Calculated properties

[r2SCAN+rVV10] C12H11BrN2O [P-1]: electron effective mass m_e* at 2° to [1−10] = 1.6 m0, electron effective mass at 10° from the c axis = 2.6 m0, electron effective mass m_e* at 21° to [111] = 3.9 m0
[r2SCAN+rVV10] LiCmPo2 [R-3m]: m_n* parallel to the (001) plane = 0.39 m0, electron effective mass m_e* along the c direction = 0.64 m0
[r2SCAN+U] Sr2LaMoO6 [C2/m]: electron eff. mass (4° off the (100) normal) = 0.91 m0, electron effective mass at 4° from the c axis = 1.6 m0, electron effective mass along b = 1.6 m0
[r2SCAN] LuHPo [P-6m2]: m_n* parallel to the (001) plane = 0.40 m0, electron effective mass m_e* along the c direction = 0.23 m0
[r2SCAN] Zr2O(AsO4)2 [Cmce]: electron effective mass along a = 1.0 m0, electron effective mass along b = 1.2 m0, electron effective mass m_e* along the c direction = 3.5 m0
[r2SCAN+rVV10] C7H7CuNO6 [C2/c]: electron effective mass at 9° from the c axis = 3.1 m0, electron eff. mass (9° off the (100) normal) = 5.3 m0, electron effective mass along b = 6.8 m0
[r2SCAN] Ba2La4Ti5O18 [R3m]: m_n* parallel to the (001) plane = 1.5 m0
[r2SCAN+rVV10] RbLiMnSe2 [I-4m2]: m_n* parallel to the (001) plane = 1.1 m0, electron effective mass m_e* along the c direction = 5.8 m0
[r2SCAN] Cs2LiNp3O12 [R-3m]: m_n* parallel to the (001) plane = 28 m0
[r2SCAN] YInV2O8 [I-4m2]: m_n* parallel to the (001) plane = 2.9 m0, electron effective mass m_e* along the c direction = 1.4 m0
[r2SCAN] NaGdRe4O16·4H2O [P-4n2]: electron effective mass m_e* along the c direction = 35 m0
[r2SCAN] PtScF7 [P21/c]: electron effective mass at 13° from the c axis = 2.4 m0, electron effective mass along b = 9.5 m0, electron eff. mass (13° off the (100) normal) = 11 m0